crystal	space group	case	theory	remark	result
Ge-I	-	substitutional chromium (CrGe), neutral charge state, spin moment 2 μ_B, defect density 1×10²⁰ cm⁻³	PBEsol (partly with r2SCAN force constants) + T-matrix and Boltzmann transport	the same calculation in r2SCAN missed its lab check; leaves out scattering by the defect's spin or reorientation; from a small supercell, whose images affect the defect strongly; the host's gap nearly or wholly closes in this functional; sensitive to a small gap between the defect's levels	average phonon-defect scattering rate at 0.5 THz due to force-constant changes only 0.14 ns⁻¹; average phonon-defect scattering rate at 1 THz due to force-constant changes only 3.0 ns⁻¹; average phonon-defect scattering rate at 1.5 THz due to force-constant changes only 44 ns⁻¹; average phonon-defect scattering rate at 2 THz due to force-constant changes only 96 ns⁻¹; average phonon-defect scattering rate at 3 THz due to force-constant changes only 65 ns⁻¹; average phonon-defect scattering rate at 4 THz due to force-constant changes only 6.4 ns⁻¹
C	Fd-3m	substitutional calcium (CaC), neutral defects at 1e20 cm⁻³	PBEsol (partly with r2SCAN force constants) + T-matrix and Boltzmann transport	the same calculation in r2SCAN missed its lab check; rough, as its electronic state depends on the k-points; the force constants are rough; sensitive to a small gap between the defect's levels	average phonon-defect scattering rate at 4 THz due to force-constant changes only 1.2 ns⁻¹; average phonon-defect scattering rate at 6 THz due to force-constant changes only 11 ns⁻¹; average phonon-defect scattering rate at 8 THz due to force-constant changes only 140 ns⁻¹; average phonon-defect scattering rate at 12 THz due to force-constant changes only 180 ns⁻¹; average phonon-defect scattering rate at 16 THz due to force-constant changes only 180 ns⁻¹; average phonon-defect scattering rate at 24 THz due to force-constant changes only 130 ns⁻¹